Relaxed structures from a DFT study of these cases:
- a 2-atom Nb cluster on bare β-Si3N4(0001)
- a single Nb adatom on bare β-Si3N4(0001)
- a 3-atom Nb cluster on bare β-Si3N4(0001)
- a 4-atom Nb cluster on bare β-Si3N4(0001)
- a 5-atom Nb cluster on bare β-Si3N4(0001)
- a 6-atom Nb cluster on bare β-Si3N4(0001)

They can include metastable forms and reference structures, such as a clean host or a free molecule. Learned potentials proposed many of the starting structures, and made any amorphous part.

A slab (H18N60NbSi45, net moment 1 μB), relaxed in r2SCAN+rVV10 with the first 60 atoms held:
124
Lattice="13.1581 0 0 -6.5791 11.3953 0 0 0 25.8" pbc="T T F"
H 10.907 0.976 2
H 6.859 1.36 2
H 1.971 1.461 2
H 4.328 4.775 2
H 0.28 5.159 2
H 8.55 5.26 2
H -2.251 8.573 2
H 6.859 8.957 2
H 1.971 9.058 2
H 4.547 1.866 2.36
H -0.658 2.726 2.36
H 9.269 3.005 2.36
H -2.032 5.664 2.36
H 5.922 6.525 2.36
H 2.69 6.803 2.36
H 4.547 9.463 2.36
H -0.657 10.323 2.36
H -3.889 10.601 2.36
N 8.772 0 3.197
Si 10.487 0.212 3.197
Si 7.731 1.379 3.197
Si 1.52 2.207 3.197
N -0.204 2.392 3.197
N 4.609 2.426 3.197
N 8.752 2.779 3.197
N 2.193 3.798 3.197
Si 3.908 4.011 3.197
Si 1.152 5.177 3.197
Si 8.099 6.006 3.197
N -1.97 6.225 3.197
N 6.376 6.19 3.197
N 2.173 6.577 3.197
N -4.386 7.597 3.197
Si -2.672 7.809 3.197
Si 7.731 8.975 3.197
Si 1.52 9.804 3.197
N -0.204 9.989 3.197
N 4.609 10.023 3.197
N -4.406 10.375 3.197
N 4.386 0 4.649
N 10.985 1.02 4.649
N 1.97 1.372 4.649
N 6.782 1.406 4.649
Si 5.059 1.591 4.649
Si -1.152 2.42 4.649
Si 9.251 3.586 4.649
N -2.193 3.798 4.649
N 4.406 4.818 4.649
N 0.203 5.205 4.649
N 8.549 5.171 4.649
Si -1.52 5.39 4.649
Si 5.427 6.218 4.649
Si 2.672 7.384 4.649
N 4.386 7.597 4.649
N -2.173 8.617 4.649
N 1.97 8.969 4.649
N 6.782 9.003 4.649
Si 5.059 9.188 4.649
Si -1.152 10.017 4.649
Si -3.908 11.183 4.649
Si 1.508 9.829 6.044
N 8.783 0.019 6.106
Si 10.514 0.185 6.073
Si 7.748 1.407 6.068
Si 1.492 2.204 6.081
N -0.234 2.355 6.116
N 4.653 2.419 6.119
N 8.721 2.829 6.116
N 2.168 3.8 6.132
Si 3.899 3.988 6.073
Si 1.147 5.22 6.119
Si 8.073 6.016 6.071
N 6.347 6.149 6.112
N -1.971 6.21 6.087
N 2.165 6.617 6.105
N 8.755 7.609 6.117
Si -2.675 7.798 6.107
Si 7.744 9.015 6.079
N -0.215 9.962 6.116
N 4.659 10.015 6.114
N -4.413 10.43 6.124
N 4.277 4.854 7.536
Si -1.543 5.335 7.543
N 8.615 5.251 7.546
N -2.278 8.64 7.55
N 6.798 8.938 7.548
N 2.147 9.083 7.464
N 10.914 1.025 7.554
N 6.825 1.284 7.555
N 2.052 1.446 7.56
Si 5.089 1.588 7.646
Si -1.159 2.403 7.639
Si 9.227 3.62 7.633
N 10.945 3.772 7.591
N 0.202 5.229 7.584
Si 5.408 6.184 7.632
Si 2.681 7.415 7.588
N 4.39 7.579 7.612
Si 5.072 9.165 7.636
Si -1.172 9.957 7.619
Si -3.888 11.201 7.658
N -2.15 11.383 7.663
Si 1.462 9.927 8.738
Si 7.962 1.481 8.789
Si 1.372 2.406 8.795
Si 3.863 3.787 8.783
Si 7.895 6.177 8.776
Si 7.926 9.052 8.808
Si 3.889 11.377 8.803
N -1.94 6.319 8.869
N -0.215 2.402 9.022
N 4.689 2.437 9.034
N 8.758 2.838 9.048
N 6.316 6.104 9.034
N 1.898 6.808 8.95
N -0.113 9.598 8.965
N -4.4 10.4 9.041
N 4.61 9.971 9.051
Si 1.132 5.269 9.176
Si -2.686 7.888 9.153
N 8.772 0.006 9.254
N 2.22 3.836 9.28
Nb -0.27 7.264 9.304
N 8.706 7.595 9.275

A slab (H18N60NbSi45, net moment 1 μB), relaxed in r2SCAN+rVV10 with the first 60 atoms held:
124
Lattice="13.1581 0 0 -6.5791 11.3953 0 0 0 25.8" pbc="T T F"
H 10.907 0.976 2
H 6.859 1.36 2
H 1.971 1.461 2
H 4.328 4.775 2
H 0.28 5.159 2
H 8.55 5.26 2
H -2.251 8.573 2
H 6.859 8.957 2
H 1.971 9.058 2
H 4.547 1.866 2.36
H -0.658 2.726 2.36
H 9.269 3.005 2.36
H -2.032 5.664 2.36
H 5.922 6.525 2.36
H 2.69 6.803 2.36
H 4.547 9.463 2.36
H -0.657 10.323 2.36
H -3.889 10.601 2.36
N 8.772 0 3.197
Si 10.487 0.212 3.197
Si 7.731 1.379 3.197
Si 1.52 2.207 3.197
N -0.204 2.392 3.197
N 4.609 2.426 3.197
N 8.752 2.779 3.197
N 2.193 3.798 3.197
Si 3.908 4.011 3.197
Si 1.152 5.177 3.197
Si 8.099 6.006 3.197
N -1.97 6.225 3.197
N 6.376 6.19 3.197
N 2.173 6.577 3.197
N -4.386 7.597 3.197
Si -2.672 7.809 3.197
Si 7.731 8.975 3.197
Si 1.52 9.804 3.197
N -0.204 9.989 3.197
N 4.609 10.023 3.197
N -4.406 10.375 3.197
N 4.386 0 4.649
N 10.985 1.02 4.649
N 1.97 1.372 4.649
N 6.782 1.406 4.649
Si 5.059 1.591 4.649
Si -1.152 2.42 4.649
Si 9.251 3.586 4.649
N -2.193 3.798 4.649
N 4.406 4.818 4.649
N 0.203 5.205 4.649
N 8.549 5.171 4.649
Si -1.52 5.39 4.649
Si 5.427 6.218 4.649
Si 2.672 7.384 4.649
N 4.386 7.597 4.649
N -2.173 8.617 4.649
N 1.97 8.969 4.649
N 6.782 9.003 4.649
Si 5.059 9.188 4.649
Si -1.152 10.017 4.649
Si -3.908 11.183 4.649
Si 7.77 1.374 6.036
Si 10.512 0.182 6.072
Si 1.492 2.215 6.07
N -0.24 2.345 6.121
N 4.654 2.429 6.108
N 8.739 2.804 6.12
N 2.176 3.802 6.098
Si 3.903 4.001 6.097
Si 1.157 5.205 6.08
Si 8.091 6.017 6.1
N -1.909 6.208 6.126
N 6.362 6.179 6.097
N 2.147 6.628 6.115
N -4.365 7.609 6.109
Si -2.64 7.782 6.082
Si 7.757 8.995 6.07
Si 1.485 9.792 6.074
N -0.237 9.952 6.119
N 4.673 10.019 6.122
N -4.418 10.425 6.117
N 2.213 11.374 6.099
N 6.821 1.202 7.464
N 2.071 1.466 7.537
N 4.271 4.873 7.512
N 8.655 5.26 7.524
N 6.824 8.893 7.545
N 4.388 0.038 7.647
N 10.866 1.044 7.564
Si 5.12 1.6 7.583
Si 9.215 3.643 7.619
N 0.237 5.096 7.566
Si 5.374 6.2 7.551
Si 2.673 7.391 7.643
N 4.394 7.608 7.614
N -2.246 8.643 7.557
N 2.028 9.03 7.55
Si 5.106 9.174 7.637
Si -1.173 10.023 7.649
Si -3.914 11.22 7.639
Si -1.16 2.399 7.654
N 10.939 3.768 7.672
Si -1.503 5.368 7.664
Si 7.899 1.37 8.728
Si 1.375 2.39 8.775
Si 1.421 5.216 8.796
Si -2.726 7.585 8.803
Si -5.173 9.049 8.771
Si 1.345 9.931 8.801
Si 3.898 11.347 8.792
N 5.076 2.66 8.922
N 6.4 5.928 8.896
N -0.208 2.341 9.032
N 8.377 2.91 8.998
N -1.938 6.213 9.046
N 2.163 6.617 9.039
N -4.424 10.441 9.03
Si 4.063 4.061 9.085
Si 8.124 5.933 9.085
N -0.231 10.021 9.054
N 4.676 9.98 9.053
N 2.264 3.773 9.259
N -4.389 7.61 9.258
N 2.216 11.391 9.257
Nb 6.517 4.099 9.74

A slab (H18N60NbSi45, net moment 1 μB), relaxed in r2SCAN+rVV10 with the first 60 atoms held:
124
Lattice="13.1581 0 0 -6.5791 11.3953 0 0 0 25.8" pbc="T T F"
H 10.907 0.976 2
H 6.859 1.36 2
H 1.971 1.461 2
H 4.328 4.775 2
H 0.28 5.159 2
H 8.55 5.26 2
H -2.251 8.573 2
H 6.859 8.957 2
H 1.971 9.058 2
H 4.547 1.866 2.36
H -0.658 2.726 2.36
H 9.269 3.005 2.36
H -2.032 5.664 2.36
H 5.922 6.525 2.36
H 2.69 6.803 2.36
H 4.547 9.463 2.36
H -0.657 10.323 2.36
H -3.889 10.601 2.36
N 8.772 0 3.197
Si 10.487 0.212 3.197
Si 7.731 1.379 3.197
Si 1.52 2.207 3.197
N -0.204 2.392 3.197
N 4.609 2.426 3.197
N 8.752 2.779 3.197
N 2.193 3.798 3.197
Si 3.908 4.011 3.197
Si 1.152 5.177 3.197
Si 8.099 6.006 3.197
N -1.97 6.225 3.197
N 6.376 6.19 3.197
N 2.173 6.577 3.197
N -4.386 7.597 3.197
Si -2.672 7.809 3.197
Si 7.731 8.975 3.197
Si 1.52 9.804 3.197
N -0.204 9.989 3.197
N 4.609 10.023 3.197
N -4.406 10.375 3.197
N 4.386 0 4.649
N 10.985 1.02 4.649
N 1.97 1.372 4.649
N 6.782 1.406 4.649
Si 5.059 1.591 4.649
Si -1.152 2.42 4.649
Si 9.251 3.586 4.649
N -2.193 3.798 4.649
N 4.406 4.818 4.649
N 0.203 5.205 4.649
N 8.549 5.171 4.649
Si -1.52 5.39 4.649
Si 5.427 6.218 4.649
Si 2.672 7.384 4.649
N 4.386 7.597 4.649
N -2.173 8.617 4.649
N 1.97 8.969 4.649
N 6.782 9.003 4.649
Si 5.059 9.188 4.649
Si -1.152 10.017 4.649
Si -3.908 11.183 4.649
Si 10.493 0.181 6.069
Si 7.746 1.375 6.091
Si 1.486 2.212 6.07
N -0.238 2.347 6.119
N 4.629 2.425 6.109
N 8.74 2.801 6.103
N 2.167 3.803 6.105
Si 3.891 3.994 6.077
Si 1.158 5.215 6.078
Si 8.094 6.028 6.078
N -1.917 6.217 6.118
N 6.364 6.163 6.106
N 2.159 6.629 6.122
N -4.372 7.617 6.099
Si -2.647 7.789 6.078
Si 7.75 9.001 6.069
Si 1.485 9.789 6.082
N -0.242 9.943 6.122
N 4.662 10.012 6.119
N -4.428 10.43 6.12
N 2.197 11.37 6.104
N 10.861 1.049 7.541
N 6.801 1.253 7.503
N 2.051 1.461 7.548
N 4.249 4.884 7.495
N 8.689 5.277 7.493
N 6.815 8.884 7.544
Si 5.113 1.576 7.573
Si -1.18 2.388 7.639
Si 9.239 3.638 7.564
N 10.952 3.778 7.638
N 0.218 5.127 7.554
Si -1.52 5.376 7.648
Si 5.411 6.165 7.584
N -2.268 8.642 7.559
N 2.037 9.026 7.563
Si 5.092 9.184 7.644
Si -3.924 11.213 7.645
N 4.372 0.025 7.655
Si 2.692 7.396 7.655
N 4.427 7.584 7.66
Si -1.168 10.015 7.656
Si 1.321 2.365 8.775
Si 1.359 5.24 8.8
Si -2.744 7.58 8.796
Si -5.196 9.048 8.775
Si 1.356 9.981 8.801
Si 3.837 11.369 8.773
N 4.915 2.672 8.934
N 8.393 2.971 8.906
N 6.413 5.702 8.925
N -0.255 2.344 9.04
Si 3.908 4.051 8.969
Si 8.089 5.938 8.978
N -1.965 6.202 9.044
N 2.207 6.577 9.046
N -0.227 9.971 9.044
N 4.664 10.022 9.033
N -4.433 10.429 9.04
Si 7.63 1.42 9.066
N 8.733 7.585 9.248
N 8.774 0.03 9.256
N 2.184 3.776 9.252
Nb 6.576 3.617 9.697

A slab (H18N60NbSi45, net moment 1 μB), relaxed in r2SCAN+rVV10 with the first 60 atoms held:
124
Lattice="13.1581 0 0 -6.5791 11.3953 0 0 0 25.8" pbc="T T F"
H 10.907 0.976 2
H 6.859 1.36 2
H 1.971 1.461 2
H 4.328 4.775 2
H 0.28 5.159 2
H 8.55 5.26 2
H -2.251 8.573 2
H 6.859 8.957 2
H 1.971 9.058 2
H 4.547 1.866 2.36
H -0.658 2.726 2.36
H 9.269 3.005 2.36
H -2.032 5.664 2.36
H 5.922 6.525 2.36
H 2.69 6.803 2.36
H 4.547 9.463 2.36
H -0.657 10.323 2.36
H -3.889 10.601 2.36
N 8.772 0 3.197
Si 10.487 0.212 3.197
Si 7.731 1.379 3.197
Si 1.52 2.207 3.197
N -0.204 2.392 3.197
N 4.609 2.426 3.197
N 8.752 2.779 3.197
N 2.193 3.798 3.197
Si 3.908 4.011 3.197
Si 1.152 5.177 3.197
Si 8.099 6.006 3.197
N -1.97 6.225 3.197
N 6.376 6.19 3.197
N 2.173 6.577 3.197
N -4.386 7.597 3.197
Si -2.672 7.809 3.197
Si 7.731 8.975 3.197
Si 1.52 9.804 3.197
N -0.204 9.989 3.197
N 4.609 10.023 3.197
N -4.406 10.375 3.197
N 4.386 0 4.649
N 10.985 1.02 4.649
N 1.97 1.372 4.649
N 6.782 1.406 4.649
Si 5.059 1.591 4.649
Si -1.152 2.42 4.649
Si 9.251 3.586 4.649
N -2.193 3.798 4.649
N 4.406 4.818 4.649
N 0.203 5.205 4.649
N 8.549 5.171 4.649
Si -1.52 5.39 4.649
Si 5.427 6.218 4.649
Si 2.672 7.384 4.649
N 4.386 7.597 4.649
N -2.173 8.617 4.649
N 1.97 8.969 4.649
N 6.782 9.003 4.649
Si 5.059 9.188 4.649
Si -1.152 10.017 4.649
Si -3.908 11.183 4.649
Si 1.522 2.302 6.009
Si 10.465 0.209 6.095
Si 7.746 1.386 6.07
N -0.205 2.374 6.098
N 4.706 2.432 6.118
N 8.756 2.794 6.104
N 2.237 3.879 6.071
Si 3.968 3.992 6.091
Si 1.169 5.223 6.067
Si 8.065 5.996 6.068
N -1.928 6.212 6.124
N 6.342 6.164 6.12
N 2.138 6.644 6.114
Si -2.674 7.785 6.086
Si 1.487 9.782 6.085
N -0.24 9.928 6.12
N 4.604 10.021 6.071
N 2.169 11.372 6.111
N 8.745 7.587 6.163
Si 7.727 9.018 6.151
N -4.425 10.424 6.163
N 2.262 1.589 7.308
N 10.837 1.063 7.523
N 6.826 1.304 7.542
N 0.244 5.044 7.54
N 8.597 5.144 7.509
Si 5 9.175 7.524
Si 5.107 1.567 7.644
Si -1.142 2.333 7.61
Si 9.303 3.525 7.633
N 4.416 4.796 7.616
Si -1.476 5.357 7.644
Si 5.407 6.24 7.615
N 4.355 7.585 7.606
N -2.307 8.65 7.56
N 2.026 9.011 7.576
N 6.77 9.043 7.623
Si -1.17 9.98 7.645
Si -3.895 11.349 7.595
N -2.18 11.374 7.629
N -2.138 3.759 7.661
Si 2.63 7.363 7.655
Si 7.939 1.443 8.813
Si 1.561 1.849 8.831
Si 3.855 3.684 8.815
Si 1.424 5.06 8.762
Si 8.126 6.104 8.777
Si -2.709 7.58 8.806
Si 1.329 9.98 8.789
N -0.114 1.855 8.905
N 6.532 6.548 8.929
N 4.655 10.111 8.866
N 8.736 2.817 9.046
N -1.926 6.198 9.022
N 2.222 6.437 8.999
N -0.251 9.912 9.044
Si 10.517 0.259 9.101
N 4.728 2.367 9.072
N 1.827 0.076 9.154
N 2.18 3.576 9.245
N -4.337 7.552 9.324
Si 7.139 8.365 9.279
N 2.16 11.392 9.281
Nb 6.391 11.087 9.408

A slab (H18N60NbSi45, net moment 1 μB), relaxed in PBEsol with the first 60 atoms held:
124
Lattice="13.1581 0 0 -6.5791 11.3953 0 0 0 25.8" pbc="T T F"
H 10.907 0.976 2
H 6.859 1.36 2
H 1.971 1.461 2
H 4.328 4.775 2
H 0.28 5.159 2
H 8.55 5.26 2
H -2.251 8.573 2
H 6.859 8.957 2
H 1.971 9.058 2
H 4.547 1.866 2.36
H -0.658 2.726 2.36
H 9.269 3.005 2.36
H -2.032 5.664 2.36
H 5.922 6.525 2.36
H 2.69 6.803 2.36
H 4.547 9.463 2.36
H -0.657 10.323 2.36
H -3.889 10.601 2.36
N 8.772 0 3.197
Si 10.487 0.212 3.197
Si 7.731 1.379 3.197
Si 1.52 2.207 3.197
N -0.204 2.392 3.197
N 4.609 2.426 3.197
N 8.752 2.779 3.197
N 2.193 3.798 3.197
Si 3.908 4.011 3.197
Si 1.152 5.177 3.197
Si 8.099 6.006 3.197
N -1.97 6.225 3.197
N 6.376 6.19 3.197
N 2.173 6.577 3.197
N -4.386 7.597 3.197
Si -2.672 7.809 3.197
Si 7.731 8.975 3.197
Si 1.52 9.804 3.197
N -0.204 9.989 3.197
N 4.609 10.023 3.197
N -4.406 10.375 3.197
N 4.386 0 4.649
N 10.985 1.02 4.649
N 1.97 1.372 4.649
N 6.782 1.406 4.649
Si 5.059 1.591 4.649
Si -1.152 2.42 4.649
Si 9.251 3.586 4.649
N -2.193 3.798 4.649
N 4.406 4.818 4.649
N 0.203 5.205 4.649
N 8.549 5.171 4.649
Si -1.52 5.39 4.649
Si 5.427 6.218 4.649
Si 2.672 7.384 4.649
N 4.386 7.597 4.649
N -2.173 8.617 4.649
N 1.97 8.969 4.649
N 6.782 9.003 4.649
Si 5.059 9.188 4.649
Si -1.152 10.017 4.649
Si -3.908 11.183 4.649
Si 3.883 3.984 6.046
Si 10.49 0.184 6.077
Si 7.739 1.373 6.108
Si 1.484 2.199 6.08
N -0.238 2.338 6.129
N 4.637 2.426 6.127
N 8.745 2.793 6.103
N 2.163 3.793 6.113
Si 1.153 5.212 6.084
Si 8.099 6.014 6.105
N -1.91 6.223 6.123
N 6.361 6.152 6.11
N 2.154 6.625 6.125
N -4.371 7.611 6.109
Si -2.647 7.796 6.09
Si 7.748 8.994 6.078
Si 1.481 9.785 6.091
N -0.25 9.94 6.134
N 4.66 10.012 6.123
N -4.432 10.432 6.127
N 2.192 11.367 6.121
N 6.799 1.245 7.532
N 4.206 4.909 7.467
N 8.678 5.264 7.525
N 6.806 8.859 7.544
N 10.866 1.048 7.553
N 2.063 1.461 7.571
Si 5.12 1.595 7.624
Si -1.179 2.39 7.648
Si 9.254 3.632 7.562
N 10.965 3.783 7.634
N 0.217 5.119 7.563
Si 5.414 6.173 7.588
N -2.286 8.651 7.58
N 2.034 9.01 7.569
Si 5.088 9.183 7.649
N 4.37 0.038 7.69
Si -1.529 5.389 7.658
Si 2.69 7.385 7.659
N 4.418 7.581 7.658
Si -1.169 10.021 7.678
Si -3.925 11.189 7.665
Si 1.303 2.343 8.802
Si 3.825 3.902 8.754
Si 1.348 5.25 8.816
Si -2.784 7.557 8.807
Si -5.199 9.006 8.784
Si 1.361 9.967 8.816
Si 3.842 11.35 8.78
N 8.469 2.888 8.905
N 6.351 5.659 8.928
N 4.943 2.711 9.005
Si 7.618 1.369 9.119
N -0.276 2.358 9.08
Si 8.076 5.832 9.112
N -1.938 6.209 9.07
N 2.236 6.567 9.078
N -0.228 9.984 9.075
N 4.68 10.004 9.059
N -4.452 10.409 9.061
N 8.788 0 9.29
N 2.184 3.772 9.291
N 8.704 7.544 9.293
Nb 6.832 3.689 9.711

A slab (H18N60NbSi45, net moment 1 μB), relaxed in rev-vdW-DF2 with the first 60 atoms held:
124
Lattice="13.1581 0 0 -6.5791 11.3953 0 0 0 25.8" pbc="T T F"
H 10.907 0.976 2
H 6.859 1.36 2
H 1.971 1.461 2
H 4.328 4.775 2
H 0.28 5.159 2
H 8.55 5.26 2
H -2.251 8.573 2
H 6.859 8.957 2
H 1.971 9.058 2
H 4.547 1.866 2.36
H -0.658 2.726 2.36
H 9.269 3.005 2.36
H -2.032 5.664 2.36
H 5.922 6.525 2.36
H 2.69 6.803 2.36
H 4.547 9.463 2.36
H -0.657 10.323 2.36
H -3.889 10.601 2.36
N 8.772 0 3.197
Si 10.487 0.212 3.197
Si 7.731 1.379 3.197
Si 1.52 2.207 3.197
N -0.204 2.392 3.197
N 4.609 2.426 3.197
N 8.752 2.779 3.197
N 2.193 3.798 3.197
Si 3.908 4.011 3.197
Si 1.152 5.177 3.197
Si 8.099 6.006 3.197
N -1.97 6.225 3.197
N 6.376 6.19 3.197
N 2.173 6.577 3.197
N -4.386 7.597 3.197
Si -2.672 7.809 3.197
Si 7.731 8.975 3.197
Si 1.52 9.804 3.197
N -0.204 9.989 3.197
N 4.609 10.023 3.197
N -4.406 10.375 3.197
N 4.386 0 4.649
N 10.985 1.02 4.649
N 1.97 1.372 4.649
N 6.782 1.406 4.649
Si 5.059 1.591 4.649
Si -1.152 2.42 4.649
Si 9.251 3.586 4.649
N -2.193 3.798 4.649
N 4.406 4.818 4.649
N 0.203 5.205 4.649
N 8.549 5.171 4.649
Si -1.52 5.39 4.649
Si 5.427 6.218 4.649
Si 2.672 7.384 4.649
N 4.386 7.597 4.649
N -2.173 8.617 4.649
N 1.97 8.969 4.649
N 6.782 9.003 4.649
Si 5.059 9.188 4.649
Si -1.152 10.017 4.649
Si -3.908 11.183 4.649
Si 10.491 0.183 6.083
Si 7.738 1.377 6.115
Si 1.483 2.199 6.086
N -0.241 2.338 6.135
N 4.641 2.426 6.133
N 8.744 2.798 6.11
N 2.164 3.794 6.112
Si 3.885 3.985 6.053
Si 1.153 5.213 6.09
Si 8.098 6.011 6.112
N 6.358 6.15 6.117
N -1.91 6.221 6.129
N 2.157 6.626 6.131
N -4.372 7.61 6.111
Si -2.647 7.795 6.095
Si 7.749 8.994 6.083
Si 1.481 9.785 6.097
N -0.251 9.942 6.14
N 4.661 10.01 6.13
N -4.43 10.434 6.134
N 2.192 11.369 6.123
N 6.805 1.252 7.549
N 4.206 4.902 7.481
N 8.67 5.265 7.542
N 10.867 1.04 7.567
N 2.055 1.465 7.583
Si 5.124 1.598 7.635
Si 9.252 3.635 7.575
N 10.966 3.784 7.641
N 0.223 5.124 7.574
Si 5.413 6.17 7.601
N -2.285 8.647 7.59
N 6.814 8.865 7.558
N 2.029 9.012 7.58
N 4.371 0.039 7.698
Si -1.182 2.386 7.659
Si -1.522 5.39 7.667
Si 2.689 7.39 7.668
N 4.419 7.582 7.666
Si 5.097 9.183 7.66
Si -1.172 10.017 7.687
Si -3.927 11.197 7.676
Si 1.305 2.329 8.838
Si 3.827 3.911 8.785
Si -2.767 7.569 8.841
Si 7.949 9.018 8.819
Si 3.856 11.355 8.815
N 8.485 2.885 8.927
Si 1.331 5.259 8.851
Si 1.361 9.947 8.85
N 4.94 2.713 9.021
N 6.346 5.668 8.95
Si 7.629 1.37 9.142
N -0.279 2.361 9.096
Si 8.074 5.838 9.138
N -1.933 6.208 9.085
N 2.24 6.569 9.093
N -0.232 9.978 9.091
N 4.687 9.999 9.077
N -4.451 10.42 9.078
N 2.179 3.774 9.306
N 8.713 7.555 9.31
N 2.212 11.384 9.306
Nb 6.839 3.688 9.761

A slab (H18N60Nb2Si45), relaxed in r2SCAN+rVV10 with the first 60 atoms held:
125
Lattice="13.1581 0 0 -6.5791 11.3953 0 0 0 25.8" pbc="T T F"
H 10.907 0.976 2
H 6.859 1.36 2
H 1.971 1.461 2
H 4.328 4.775 2
H 0.28 5.159 2
H 8.55 5.26 2
H -2.251 8.573 2
H 6.859 8.957 2
H 1.971 9.058 2
H 4.547 1.866 2.36
H -0.658 2.726 2.36
H 9.269 3.005 2.36
H -2.032 5.664 2.36
H 5.922 6.525 2.36
H 2.69 6.803 2.36
H 4.547 9.463 2.36
H -0.657 10.323 2.36
H -3.889 10.601 2.36
N 8.772 0 3.197
Si 10.487 0.212 3.197
Si 7.731 1.379 3.197
Si 1.52 2.207 3.197
N -0.204 2.392 3.197
N 4.609 2.426 3.197
N 8.752 2.779 3.197
N 2.193 3.798 3.197
Si 3.908 4.011 3.197
Si 1.152 5.177 3.197
Si 8.099 6.006 3.197
N -1.97 6.225 3.197
N 6.376 6.19 3.197
N 2.173 6.577 3.197
N -4.386 7.597 3.197
Si -2.672 7.809 3.197
Si 7.731 8.975 3.197
Si 1.52 9.804 3.197
N -0.204 9.989 3.197
N 4.609 10.023 3.197
N -4.406 10.375 3.197
N 4.386 0 4.649
N 10.985 1.02 4.649
N 1.97 1.372 4.649
N 6.782 1.406 4.649
Si 5.059 1.591 4.649
Si -1.152 2.42 4.649
Si 9.251 3.586 4.649
N -2.193 3.798 4.649
N 4.406 4.818 4.649
N 0.203 5.205 4.649
N 8.549 5.171 4.649
Si -1.52 5.39 4.649
Si 5.427 6.218 4.649
Si 2.672 7.384 4.649
N 4.386 7.597 4.649
N -2.173 8.617 4.649
N 1.97 8.969 4.649
N 6.782 9.003 4.649
Si 5.059 9.188 4.649
Si -1.152 10.017 4.649
Si -3.908 11.183 4.649
N 8.777 0.004 6.121
Si 10.501 0.175 6.069
Si 7.738 1.392 6.076
Si 1.493 2.202 6.077
N -0.227 2.351 6.107
N 4.657 2.425 6.115
N 8.708 2.823 6.106
N 2.191 3.789 6.123
Si 3.915 3.99 6.073
Si 1.16 5.191 6.097
Si 8.079 6.027 6.063
N -1.97 6.21 6.086
N 6.35 6.156 6.112
N 2.167 6.604 6.103
N -4.384 7.622 6.131
Si -2.652 7.8 6.116
Si 7.744 9.018 6.08
Si 1.497 9.805 6.101
N -0.225 9.975 6.105
N 4.658 10.005 6.12
N -4.41 10.428 6.125
N 10.928 1.018 7.529
N 10.926 3.735 7.537
N 4.279 4.862 7.545
N 0.175 5.111 7.506
Si -1.541 5.279 7.492
N 8.633 5.261 7.521
N 2.05 9.043 7.547
N 4.401 0.009 7.621
N 6.815 1.325 7.566
N 2.003 1.441 7.567
Si 5.078 1.603 7.646
Si -1.17 2.389 7.613
Si 9.21 3.617 7.614
Si 5.422 6.188 7.64
Si 2.698 7.423 7.565
N 4.4 7.584 7.636
N -2.16 8.58 7.604
N 6.819 8.937 7.562
Si -1.145 10.024 7.614
Si 5.085 9.178 7.651
Si -3.9 11.215 7.655
Si 10.489 0.018 8.807
Si 7.982 1.507 8.781
Si 1.323 2.398 8.799
Si 3.78 3.8 8.769
Si 7.94 6.18 8.765
Si -5.172 9.036 8.797
N -2.034 6.104 8.904
N 1.905 6.683 8.893
N -0.108 9.861 8.946
N -0.268 2.401 9.039
N 4.59 2.439 9.021
N 8.713 2.907 9.048
N 6.361 6.147 9.029
N 4.623 10 9.048
N -4.366 10.398 9.046
Si 0.968 5.25 9.077
Si -2.568 7.73 9.095
Si 1.621 9.881 9.094
N 8.838 0.109 9.285
N 2.128 3.853 9.27
N -4.363 7.587 9.271
Nb 0.383 7.888 9.454
Nb -1.117 6.155 10.653
